Q: What does spin-polarised G₀W₀@r²SCAN (with r²SCAN+U's spin-orbit coupling added) give for Mn₂ScSbO₆ in P1, triclinic (start: r²SCAN)?
A: The band gap by G0W0 from r2SCAN with spin-orbit coupling is 3.45 eV, the splitting of the conduction edge between the spins by G0W0 from r2SCAN with spin-orbit coupling is 0.00 eV and the margin from the conduction edge up to the lowest empty d level by G0W0 from r2SCAN with spin-orbit coupling is 1.17 eV.